Computed values

## Ti2N (dititanium nitride) (P42/mnm), Ar_i, under 1 bar of Ar, if no compound forms
r2SCAN+rVV10 on rescaled r2SCAN geometries results
remark: not checked against measurements
common logarithm of the equilibrium Ar-to-host atom ratio in solid solution at 100 °C: -113.4
common logarithm of the equilibrium Ar-to-host atom ratio in solid solution at 400 °C: -65.9
common logarithm of the equilibrium Ar-to-host atom ratio in solid solution at 800 °C: -43.8

## Ti (P63/mmc), interstitial Ar, under 1 bar of Ar, if no compound forms
r2SCAN+rVV10 on rescaled r2SCAN geometries results
remark: not checked against measurements
common logarithm of the equilibrium Ar-to-host atom ratio in solid solution at 100 °C: -87.8
common logarithm of the equilibrium Ar-to-host atom ratio in solid solution at 400 °C: -51.8
common logarithm of the equilibrium Ar-to-host atom ratio in solid solution at 800 °C: -35.0

## RuSi (Pm-3m), interstitial Ar, Ar takes a site of Si and pushes that atom out, under 1 bar of Ar, if no compound forms
r2SCAN+rVV10 on rescaled r2SCAN geometries results
remark: not checked against measurements; the small cell strains the interstitial, raising its energy
common logarithm of the equilibrium Ar-to-host atom ratio in solid solution at 100 °C: -188.8
common logarithm of the equilibrium Ar-to-host atom ratio in solid solution at 400 °C: -107.3
common logarithm of the equilibrium Ar-to-host atom ratio in solid solution at 800 °C: -69.5